First-principles data

compound	system	method	remark	result
N on O's site with added H near the interface of amorphous Al2O3 on amorphous InGaZnO4	2.7 Å into the amorphous InGaZnO4 from interface 2	HSE06 hybrid DFT	one site in one model; includes a wider rearrangement of the stack; an unsure charge correction; its depth differs with its charge; not checked against measurements	binding energy (positive if bound) relative to a free H atom (charge +3 before and after) 4.30 eV; binding energy (positive if bound) relative to a free H atom (charge +2 before and after) 3.61 eV; binding energy (positive if bound) relative to a free H atom (Fermi level at the VBM of amorphous InGaZnO4) 5.50 eV; binding energy (positive if bound) relative to a free H atom (Fermi level at mid-gap of amorphous InGaZnO4) 4.30 eV
V_O with added H near the a-SiO2/a-InGaZnO4 interface (model 2)	a-InGaZnO4 side of interface 1, d = 1.2 Å	r2SCAN meta-GGA	one site in one model; the defect moves or rebonds away from this site; a nearby site is lower; a lower structure may be missing; the passivant doesn't stay bonded at the defect; an unsure charge correction; its depth differs with its charge; not checked against measurements	binding energy (positive if bound) relative to a free H atom (Fermi level at the VBM of amorphous InGaZnO4) 5.95 eV; binding energy (positive if bound) relative to a free H atom (Fermi level at mid-gap of amorphous InGaZnO4) 5.19 eV; binding energy (positive if bound) relative to a free H atom (Fermi level at the CBM of amorphous InGaZnO4) 4.44 eV
SiO2 on Si(001)	Si dangling bond (backed by three Si, a model of the Pb1 centre) with added H near the interface, 0.7 Å into the Si from interface 2	HISS	one site in one model; a lower structure may be missing; the same calculation in HSE06 missed its lab check	binding energy (positive if bound) relative to a free H atom (charge 0 before and after) 3.54 eV; binding energy (positive if bound) relative to a free H atom (Fermi level at the VBM of Si) 3.54 eV; binding energy (positive if bound) relative to a free H atom (Fermi level at mid-gap of Si) 3.54 eV; binding energy (positive if bound) relative to a free H atom (Fermi level at the CBM of Si) 3.42 eV
missing In atom with H added, near the boundary of amorphous HfO2 on amorphous In2O3	a-In2O3 side of interface 1, d = 3.0 Å	HISS	one site in one model; includes a wider rearrangement of the stack; not checked against measurements	binding energy (positive if bound) relative to a free H atom (Fermi level at the CBM of amorphous In2O3) 6.15 eV
Si dangling bond (backed by two Si and one O) with added H near the interface of La-doped HfO2/SiO2 on Si(001)	in the silicon layer, 0.4 Å away from interface 4 with SiO2, bottom (001) face	HSE06 hybrid DFT	one site in one model; a lower structure may be missing; this method missed its lab check	binding energy (positive if bound) relative to a free H atom (charge 0 before and after) 3.65 eV; binding energy (positive if bound) relative to a free H atom (Fermi level at the VBM of Si) 3.39 eV; binding energy (positive if bound) relative to a free H atom (Fermi level at mid-gap of Si) 3.65 eV; binding energy (positive if bound) relative to a free H atom (Fermi level at the CBM of Si) 3.65 eV
a Si dangling bond (backed by three C) with added H near the interface of SiO2 on 4H-SiC(11-20)	0.8 Å into the 4H-SiC from interface 1	HSE06 hybrid DFT	one site in one model; a lower structure may be missing; this method missed its lab check	binding energy (positive if bound) relative to a free H atom (charge +1 before and after) 2.23 eV; binding energy (positive if bound) relative to a free H atom (charge 0 before and after) 3.87 eV; binding energy (positive if bound) relative to a free H atom (Fermi level at the VBM of 4H-SiC) 2.29 eV; binding energy (positive if bound) relative to a free H atom (Fermi level at mid-gap of 4H-SiC) 3.86 eV; binding energy (positive if bound) relative to a free H atom (Fermi level at the CBM of 4H-SiC) 3.55 eV
missing O atom with H added, near the boundary of amorphous HfO2 on amorphous In3GaZn2O8	a-In3GaZn2O8 side of interface 1, d = 1.2 Å	HISS	one site in one model; the passivant doesn't stay bonded at the defect; not checked against measurements	binding energy (positive if bound) relative to a free H atom (charge +1 before and after) 3.63 eV; binding energy (positive if bound) relative to a free H atom (Fermi level at the CBM of amorphous In3GaZn2O8) 2.63 eV
N dangling bond (back-bonded to two Si atoms) with added H near the Si2N2O/Si(001) interface	a-Si2N2O side of interface 2, d = 4.7 Å	r2SCAN meta-GGA	one site in one model; a lower structure may be missing; not checked against measurements	binding energy (positive if bound) relative to a free H atom (Fermi level at the VBM of Si) 4.49 eV; binding energy (positive if bound) relative to a free H atom (Fermi level at mid-gap of Si) 4.11 eV; binding energy (positive if bound) relative to a free H atom (Fermi level at the CBM of Si) 3.73 eV
Si_db + H (site back-bonded to three Si) near the interface of a HfO2 film on a Si(001) substrate	0.6 Å inside the Si from interface 1, where its top (001) surface meets HfO2	r2SCAN meta-GGA	one site in one model; a lower structure may be missing; the same calculation in HSE06 missed its lab check	binding energy (positive if bound) relative to a free H atom (charge 0 before and after) 3.30 eV; binding energy (positive if bound) relative to a free H atom (Fermi level at the VBM of Si) 3.30 eV; binding energy (positive if bound) relative to a free H atom (Fermi level at mid-gap of Si) 3.30 eV; binding energy (positive if bound) relative to a free H atom (Fermi level at the CBM of Si) 3.16 eV
Sn_Zn with added H near the a-Al2O3/a-InGaZn4O7 interface	a-InGaZn4O7 side of interface 1, d = 2.3 Å	r2SCAN meta-GGA	one site in one model; not checked against measurements	binding energy (positive if bound) relative to a free H atom (Fermi level at the VBM of amorphous InGaZn4O7) 3.86 eV; binding energy (positive if bound) relative to a free H atom (Fermi level at mid-gap of amorphous InGaZn4O7) 3.20 eV; binding energy (positive if bound) relative to a free H atom (Fermi level at the CBM of amorphous InGaZn4O7) 2.54 eV
Cl on S's site with added H near the interface of amorphous HfO2 on monolayer MoS2	interface 1, 1.3 Å deep in the monolayer MoS2	HSE06+D3(BJ)	one site in one model; a lower electronic state wasn't relaxed; includes a wider rearrangement of the stack; its depth differs with its charge; not checked against measurements	binding energy (positive if bound) relative to a free H atom (Fermi level at the CBM of monolayer MoS2) 2.16 eV
Mg on In's site with added H near the interface of amorphous Al2O3 on bixbyite In2O3(001)	3.8 Å into the bixbyite In2O3 from interface 1	HSE06 hybrid DFT	one site in one model; the passivant doesn't stay bonded at the defect; not checked against measurements	binding energy (positive if bound) relative to a free H atom (Fermi level at the VBM of bixbyite In2O3) 5.02 eV